Computed values

HISS predicts that the complex formed by substitutional beryllium on the aluminum site and an aluminum monovacancy in aluminum nitride (net spin 0 μB at charge 0 and 1 μB at charge -1) (remark: the spin is unsure; may be a broken-symmetry spin state; such values missed their lab check) has a vertical emission energy for radiative capture of an electron by the defect in charge state 0 of 3.73 eV, a vertical photoionisation energy for electron release from charge state -1 of 5.38 eV, an Eem for hole capture at q = -1 (vertical, if radiative) of 1.23 eV and a Franck-Condon photoionization energy for hole release from charge 0 of 2.88 eV.
r2SCAN gives substitutional sulfur on the oxygen site in bixbyite indium oxide (net spin 1 μB at charge +1 and 0 μB at charge 0) (remark: one charge is never the lowest (negative U); such energies were too low in their lab check) a vertical emission energy for radiative capture of an electron by the defect in charge state +1 of 0.22 eV.
HISS predicts that the complex formed by substitutional phosphorus on the silicon site and hydrogen in an interstitial position in 4H-silicon carbide (on the hexagonal site of Si, net spin 1 μB at charge +1 and 0 μB at charge 0, in a metastable form at charge 0) (remark: one charge is never the lowest (negative U); such values missed their lab check) has a vertical emission energy for radiative capture of an electron by the defect in charge state +1 of 1.40 eV, a vertical photoionisation energy for electron release from charge state 0 of 2.57 eV, an Eem for hole capture at q = 0 (vertical, if radiative) of 1.11 eV and a Franck-Condon photoionization energy for hole release from charge +1 of 2.28 eV.
HISS gives chromium at a substitutional site in silicon (net spin 2 μB at charge 0 and 3 μB at charge -1) (remark: may be a broken-symmetry spin state; such values missed their lab check) a vertical emission energy for radiative capture of an electron by the defect in charge state 0 of 0.24 eV, a vertical photoionisation energy for electron release from charge state -1 of 0.53 eV, an Eem for hole capture at q = -1 (vertical, if radiative) of 0.89 eV and a Franck-Condon photoionization energy for hole release from charge 0 of 1.19 eV.
HSE06 gives boron in an interstitial position in monoclinic hafnium oxide (net spin 1 μB at charge +2 and 0 μB at charge +1, in a metastable form at charge +2) (remark: one charge is never the lowest (negative U); such energies were too low in their lab check) a vertical emission energy for radiative capture of an electron by the defect in charge state +2 of 1.31 eV and a vertical photoionisation energy for electron release from charge state +1 of 4.15 eV.
r2SCAN predicts that substitutional gold on the silicon site in quartz (silica) (P3221) (net spin 1 μB at charge 0 and 0 μB at charge -1) (remark: such energies were too low in their lab check) has a vertical emission energy for radiative capture of an electron by the defect in charge state 0 of 4.03 eV, a vertical photoionisation energy for electron release from charge state -1 of 5.71 eV, an Eem for hole capture at q = -1 (vertical, if radiative) of 0.90 eV and a Franck-Condon photoionization energy for hole release from charge 0 of 2.58 eV.
HISS gives a nitrogen-vacancy complex in germanium (net spin 0 μB at charge -1 and 1 μB at charge -2) (remark: the spin is unsure; such values missed their lab check) a vertical emission energy for radiative capture of an electron by the defect in charge state -1 of 0.35 eV, a vertical photoionisation energy for electron release from charge state -2 of 0.60 eV, an Eem for hole capture at q = -2 (vertical, if radiative) of 0.47 eV and a Franck-Condon photoionization energy for hole release from charge -1 of 0.71 eV.
HSE06 gives fluorine in an interstitial position in monoclinic zirconia (net spin 1 μB at charge 0 and 0 μB at charge -1, in a metastable form at charge 0) (remark: such energies were too low in their lab check) a vertical emission energy for radiative capture of an electron by the defect in charge state 0 of 2.43 eV.
r2SCAN gives substitutional phosphorus on the oxygen site in IGZO (P2/m) (with its cations ordered, on the O site with 3 In + 1 Zn neighbours at a mean 2.12 Å, net spin 1 μB at charge +6 and 0 μB at charge +5) (remark: it has rearranged away from the named sites; one charge is never the lowest (negative U); an unsure charge correction; one charge would lose its carrier to a band; such energies were too low in their lab check) a vertical emission energy for radiative capture of an electron by the defect in charge state +6 of 1.47 eV and a Franck-Condon photoionization energy for hole release from charge +6 of 0.33 eV.
HISS predicts that Os on Si's site in β-Si3N4 (P63/m) (net spin 2 μB at charge -4 and 1 μB at charge -5, in a metastable form at charge -4) (remark: one charge is never the lowest (negative U); an unsure charge correction; such values missed their lab check) has a vertical emission energy for radiative capture of an electron by the defect in charge state -4 of 1.04 eV, a vertical photoionisation energy for electron release from charge state -5 of 2.57 eV, an Eem for hole capture at q = -5 (vertical, if radiative) of 4.06 eV and a Franck-Condon photoionization energy for hole release from charge -4 of 5.59 eV.
DD-r²SCAN gives fluorine at a substitutional site in carbon (Fd-3m) (net spin 1 μB at charge +2 and 0 μB at charge +1) (remark: may be a broken-symmetry spin state; such values missed their lab check) a vertical emission energy for radiative capture of an electron by the defect in charge state +2 of 5.17 eV, a vertical photoionisation energy for electron release from charge state +1 of 5.56 eV and a Franck-Condon photoionization energy for hole release from charge +2 of 0.41 eV.
DD-r²SCAN gives the complex formed by substitutional boron on the gallium site and a gallium monovacancy in gallium nitride (net spin 2 μB at charge +1 and 3 μB at charge 0) (remark: the same atoms are lower as another defect; may be a broken-symmetry spin state; the spin is unsure; such values missed their lab check) a vertical emission energy for radiative capture of an electron by the defect in charge state +1 of 2.16 eV, a vertical photoionisation energy for electron release from charge state 0 of 3.21 eV, an Eem for hole capture at q = 0 (vertical, if radiative) of 0.48 eV and a Franck-Condon photoionization energy for hole release from charge +1 of 1.53 eV.